{"formula": "H4 Hf1 Pu1", "sg": "P4/mmm", "xc": "DFT-r2SCAN", "Hf–H nearest-neighbor distance [Å]": 2.05, "Pu–H nearest-neighbor distance [Å]": 2.30}
{"formula": "Cu5 Ga7 Mg1", "sg": "Imm2", "xc": "DFT-r2SCAN", "Cu–Ga nearest-neighbor distance [Å]": 2.50, "shortest Cu–Cu distance [Å]": 2.53, "shortest Ga–Ga distance [Å]": 2.55, "Mg–Ga nearest-neighbor distance [Å]": 2.80}
{"formula": "Cl5 Cs1 Fe1 Tl2", "sg": "I4/mcm", "xc": "r2SCAN+U+rVV10", "Fe–Cl nearest-neighbor distance [Å]": 2.31, "Tl–Cl nearest-neighbor distance [Å]": 3.16, "Cs–Cl nearest-neighbor distance [Å]": 3.55}
{"formula": "LaY3Al4O12", "sg": "R32", "xc": "DFT-r2SCAN", "Al–O nearest-neighbor distance [Å]": 1.89, "Y–O nearest-neighbor distance [Å]": 2.26, "La–O nearest-neighbor distance [Å]": 2.39}